In2GaAlSb4 (P3m1), +1.2% biaxial strain in the (0001) plane / PET-MAD-S 1.6 (machine-learned potential) / lowest zone-center optical phonon frequency (negative if imaginary): 28.99 cm⁻¹
Li4CaCdGe2 (R-3m), +2% biaxial strain in the (0001) plane / GGA-PBE / strain along the (0001) plane normal: -1.278 %
Sn2PF (Pmn21) / optB88-vdW (remark: doubtful; without LO-TO splitting) / highest optical phonon frequency at Γ: 313 cm⁻¹
ordered Si1.5Ge0.5C (P3m1) / DFT-LDA / density of states within about 0.4 eV of the Fermi energy: 0.245 states/eV per atom
SnGeSe4 (P-3m1), -2.4% uniaxial strain along [0001] / r2SCAN+D3(BJ) / atomic volume: 24.1 Å³/atom
ilmenite-type manganese metagermanate, at 10 GPa / r2SCAN meta-GGA / magnetic moment: 0.00 μB/atom
ordered Si2.5Ge1.5C (I-4m2), +1% biaxial strain in the (001) plane / GGA-PBEsol / atomic volume: 16.3 Å³/atom
ZrTi3Ge4Si4 (C2), -1% uniaxial strain along [001] / GGA-PBE / atomic volume: 15.9 Å³/atom